Simulation summary

At the r²SCAN level, a (100) slab of intermetallic Co₂AgCu (#139) (3.6 Å slab) shows a net moment of 1.0 μB/atom. When bulk Sb2Se1.5Te1.5 (alloy) is measured, the optical gap is 0.09 eV (optical properties). At the BLYP level, a (100) slab of Sb₄Se₃Te₃ (#71) (8.5 Å slab) shows a theoretical band gap of 0.0 eV. According to HSE06, the (110) surface of SnGe3 (Pmm2) (7.1 Å film, hydrogen-capped) has a theoretical band gap of 2.0 eV. According to MACE-MPA-0 (machine-learned potential), the neutral N vacancy (V_N) (next to 3 In and 1 Y) in yttrium indium gallium nitride YIn₆GaN₈ (#111) (32-atom simulation cell, with respect to the elemental phases) has a defect formation energy of 1.3 eV. At the SevenNet-0 (machine-learned potential) level, the magnesium silver fluoride MgAgF₄ (#14) (remark: doubtful: the cell is unstable against strain in DFT) shows a bulk modulus of 68 GPa. At the r2SCAN+rVV10+SOC level, the (010) surface of MgCdZn3Te5 (Cm) (4.4 Å film) (remark: doubtful: it includes the strain energy of another functional's geometry) shows a surface energy of 0.4 J/m2. At the r2SCAN+SOC level, a neutral Ga-on-La antisite in MgLaPd2Ga (I-4m2) (25-atom cell) shows a density of states within about 0.4 eV of the Fermi level of 0.476 states/eV per atom. According to r²SCAN, a 2D sheet of vanadium tin selenide V₂Sn₃Se₁₀ (#12) (1-layer slab) has a density of states within about 0.2 eV of the Fermi level of 0.293 states/eV per atom, a spin polarisation near the Fermi level of 73.74 % and a largest spin moment on one atom of 1.332 μB. At the HISS level, a (110) slab of Ti₄CO (#109) (9.9 Å slab) shows a work function of 3.2 eV. At the r²SCAN level, intermetallic NbPt₆In (#123) shows a density of states within about 0.4 eV of the Fermi level of 0.351 states/eV per atom. At the r²SCAN level, the (100) surface of SrNiSiN (P4/nmm) (3.7 Å film) shows a surface energy of 1.3 J/m2. At the BLYP level, a substitutional vanadium impurity at the Hf site in hafnium silicate (HfSiO₄) (#141) (x_V = 25%) shows a net spin moment of the cell of 1 μB and a largest spin moment on one atom of 1.037 μB.